r²SCAN+rVV10 on rev-vdW-DF2 geometries predicts that an ordered monolayer of the thiol C2H6S (R-SH → RS* + ½ H2, R = ethyl) on adsorbate-free Al(111) surface (4.15 molecules per nm², 2 per cell) (remark: this kind of calculation missed its lab check; such changes were mostly too negative; a thicker slab binds a little more weakly) has a work function shift relative to the uncoated surface of -1.04 eV.
rev-vdW-DF2 predicts that an ordered monolayer of the thiol C12H23F3S (R-SH → RS* + H*, R = 12,12,12-trifluorododecyl, H* on a surface anion) on clean AlN(10-10) surface (2.59 molecules per nm², 2 per cell) (remark: this kind of calculation missed its lab check; such changes were mostly too negative) has a work function shift ΔΦ on coating (vacuum-level step, excluding band bending) of -0.05 eV.